Computed values

orthorhombic IrPdSi2 in Pmn21, #31; optB88-vdW; electronic DOS in a window of about ±0.2 eV centered on the Fermi energy: 0.187 states/eV per atom
tetragonal Mg5SeTe4 in I-4m2, #119, (001) biaxial strain, ε_∥ = -3%, ε_⊥ = 0; r²SCAN; ε_s: 6.9
hexagonal NaO in P-62m, #189; HSE12; theoretical electronic band gap: 4.54 eV
rhombohedral In5Ga2Sb3As4 in R3m, #160, -3.6% strain along the [0001] axis, no transverse cell relaxation; CHGNet 0.3.0 (machine-learned potential); E(ε) − E(0): 6.686 meV atom⁻¹; σ_uniaxial (tensile > 0): -2.000 GPa